Calculated properties

near-interfacial V_O in model 2 of an amorphous HfO₂/SiO₂ bilayer, both layers amorphous, 1.8 Å into the amorphous HfO2 from interface 1, total charge 0, reaction: among the atoms of the O vacancy + H2, a step that breaks Hf-O, Hf-O, Hf-H, Hf-H, Hf-O and Hf-O and forms Hf-H, Hf-H, Hf-O and Hf-H by r2SCAN+rVV10 (remark: one path at one site in one model; a more direct path may be much lower; not checked against measurements) => ΔETS vs. neutral site + H₂(g) -0.64 eV
regular Si–O bond near the interface of a HfO₂/SiO₂/Si₀.₇₅Ge₀.₂₅(001) stack (Si₀.₇₅Ge₀.₂₅ strained to Si), 1.7 Å into the amorphous SiO2 from interface 1, the upper (001) face of Si0.75Ge0.25 against SiO2, total charge 0, reaction: among the atoms of Si-O + H2, a step that breaks Hf-H and H-H and forms O-H and Si-H by DFT-r2SCAN (remark: one path at one site in one model; a more direct path may be much lower; not checked against measurements) => ΔETS vs. neutral site + H₂(g) 2.72 eV
oxygen vacancy near the a-SiO₂/β-Ga₂O₃(2̄01) interface, 5.1 Å into the amorphous SiO2 from interface 1, total charge 0, reaction: Si-Si + H2 → Si-H + H-Si by DFT-HSE06 (remark: one path at one site in one model; not checked against measurements) => ΔETS vs. neutral site + H₂(g) 2.34 eV, FS energy referenced to the separated reactants, neutral site and gas-phase H₂ -0.28 eV
V_O near the Al₂O₃/In₀.₅Ga₀.₅As(001) interface (As-terminated In₀.₅Ga₀.₅As), 1.8 Å into the amorphous Al2O3 from interface 1, the upper As-terminated (001) face of In0.5Ga0.5As against Al2O3, total charge 0, reaction: the O vacancy + H2 → 2 H on its cations by HISS (remark: one path at one site in one model; an end point may not be fully relaxed; not checked against measurements) => ΔETS vs. neutral site + H₂(g) 0.76 eV, FS energy referenced to the separated reactants, neutral site and gas-phase H₂ -1.17 eV
an O vacancy near the interface of amorphous Y2O3 on amorphous SiO2, 1.3 Å into the amorphous Y2O3 from interface 1, total charge 0, reaction: among the atoms of the O vacancy + H2, a step that breaks Y-O, Y-H, Y-O and Y-H and forms Y-H, Y-O, Y-H and Y-H by RPBE (remark: one path at one site in one model; a more direct path may be much lower; an end point may not be fully relaxed; more than one step, with one saddle converged; not checked against measurements) => ΔETS vs. neutral site + H₂(g) -0.10 eV
oxygen vacancy near the a-ZrO₂/a-Al₂O₃ interface, 5.4 Å into the amorphous ZrO2 from interface 1, total charge 0, reaction: the O vacancy + H2 → 2 H on its cations by HISS (remark: one path at one site in one model; the H2 is bound to the site; a doubtful saddle; no saddle lies above both ends; more than one step, with one saddle converged; not checked against measurements) => ΔETS vs. neutral site + H₂(g) 0.11 eV
an O vacancy near the interface of Al2O3 on In-terminated InAs(001), 0.4 Å into the amorphous Al2O3 from interface 1, the upper cation-terminated (001) face of InAs against Al2O3, total charge 0, reaction: the O vacancy + H2 → 2 H on its cations by HISS (remark: one path at one site in one model; the H2 is bound to the site; an end point may not be fully relaxed; may include a change elsewhere in the stack; not checked against measurements) => ΔETS vs. neutral site + H₂(g) 0.64 eV, FS energy referenced to the separated reactants, neutral site and gas-phase H₂ -0.50 eV